First-principles data

crystal & space group & case & theory & remark & result \\
\hline
trigonal Cu2FeSSe2 & No. 156 & +2% uniaxial strain along [11-20] & PET-OMat-S (machine-learned potential) & - & E_strained − E_unstrained -0.325 meV/atom; applied uniaxial stress (σ > 0 for tension) 1.197 GPa \\
Ti2GeO6 & C222 & - & rigid-ion Morse (force field) & without LO-TO splitting & highest Γ-point phonon frequency 1006 cm⁻¹ \\
hexagonal YAlO3 & P63/mmc & +4.5% biaxial strain in the (11-20) plane & PET-OMat-S (machine-learned potential) & - & E_strained − E_unstrained 39.52 meV/atom; mean in-plane stress (negative in compression) 11.54 GPa \\
ThOs2Si2 & I4/mmm & +1.5% uniaxial strain along [001] & DFT-r2SCAN & - & softest optical mode frequency at q = 0 (negative if unstable) 94.81 cm⁻¹ \\